DFT results

When RbAg(SO4)2 (space group No. 12) is calculated with DFT-HSE06, the calculated least direct gap is 1.71 eV and the calculated band gap with spin-orbit coupling is 1.72 eV.
We ran r2SCAN+rVV10 on Pt2Te3Se (space group C2/m) and found that its elastic constant (C11) is 86.2 GPa, its elastic constant (C12) is 24.2 GPa, its elastic constant (C13) is 45.0 GPa, its elastic constant (C22) is 168 GPa, its elastic constant (C23) is 65.9 GPa and its elastic constant (C33) is 102 GPa.
We ran DFT-r2SCAN on CaBiRhO6 (space group P-31c) and found that its nearest neighbours (Rh–O) is 1.94 Å, its nearest neighbours (Bi–O) is 2.13 Å and its nearest neighbours (Ca–O) is 2.38 Å.
When Lu2Rh2O7 (space group Fd-3m) is calculated with DFT-r2SCAN, the energy of formation is -2.3 eV/atom.
When CuAg2Au (space group No. 139) is calculated with DFT-r2SCAN, the plasma frequency is 7.70 eV, the rms Fermi velocity is 11.7 ×10⁵ m/s, the resistivity times mean free path is 10.0 ×10⁻¹⁶ Ω m², the lowest plasma frequency is 7.69 eV, the highest plasma frequency is 7.71 eV and the resistivity times mean free path along best axis is 10.0 ×10⁻¹⁶ Ω m².
We ran DFT-r2SCAN on GdTa3O9 (space group No. 12) and found that its field gradient Vzz (Gd) is 17.1 ×10²¹ V/m², its field gradient's asymmetry (Gd) is 0.46, its quadrupole coupling size (Gd) is 526 MHz and its highest NQR line (Gd) is 272 MHz.
We ran DFT-r2SCAN on CaAgGa2 (space group No. 63) and found that its field gradient Vzz (Ca) is 0.93 ×10²¹ V/m², its field gradient's asymmetry (Ca) is 0.19, its quadrupole coupling size (Ca) is 0.917 MHz, its highest NQR line (Ca) is 0.196 MHz, its field gradient Vzz (Ag) is -3.96 ×10²¹ V/m² and its field gradient's asymmetry (Ag) is 0.66.
When BiSe2 (space group C2/m) is calculated with r2SCAN shifted to the HSE06 gap with spin–orbit coupling, the calculated onset above band gap is 0.18 eV, the onset of direct absorption at 10 per μm is 1.57 eV, the direct absorption at 589 nm is 23 per μm and the efficiency of an ideal solar cell 0.5 μm thick by direct absorption is 26.4 %.